DFT results

Crystal  Case  Method  Remark  Result
Cl_O in amorphous In-Zn oxide (In:Zn = 1:5)  averaged over sites  DD-PBE0  a learned potential made the glass; not checked against measurements; the sites that gave a value needn't be typical; some of the neutral vacancies are shallow in r2SCAN, and may ionise in a larger cell  Fermi level, counted upwards from the conduction band minimum, at which the ion takes two electrons and parts into a neutral O vacancy and a distant ion (charge +1) 0.56 eV
monoclinic HfO2(001) between Ti3AlC(001) electrodes  O atom (bonded to 1 Al at 1.82 Å and 2 Hf at 2.06 to 2.10 Å; bonded to the added Al; 1.8 Å into the monoclinic HfO2(001) from the electrode's outer plane) at Al on Ti's site (in the electrode's outer plane) in a stack  r2SCAN ΔSCF  atoms' shifts narrowly missed their lab check; one small model of the interface; the stack's own moments are left out; the oxide's binding energies are probably too high  O 1s BE (vs. EF, calibrated to one measured line) 531.09 eV